DFT results

When Cr_{Si} in 3C-silicon carbide (3C polytype, charge +1, spin 1/2, about D2d symmetry, nucleus: C with 4 Si at 1.88 to 1.89 Å, 3.62 Å from the atom with the most spin, mean of 4 alike) is calculated with HSE06, the isotropic HFCC for ¹³C is -1.00 MHz, the dipolar ¹³C hyperfine coupling constant T (A∥ = a_iso + 2T) is 0.15 MHz, the N↑ − N↓ in the atom's Voronoi cell is -0.003 electrons and the p contribution to the site's PAW-sphere spin magnetisation is -0.002 electrons.

When the Sn_{C}–V_{C} complex in carbon in Fd-3m (charge -1, spin 1/2, about C2h symmetry, nucleus: C with 4 C at 1.52 to 1.55 Å, 2.41 Å from the atom with the most spin, mean of 4 alike) is calculated with PBEsol on HSE06 geometries (remark: not a gapped ground state in this method), the isotropic HFCC for ¹³C is 5.40 MHz, the dipolar ¹³C hyperfine coupling constant T (A∥ = a_iso + 2T) is 1.33 MHz and the N↑ − N↓ in the atom's Voronoi cell is 0.009 electrons.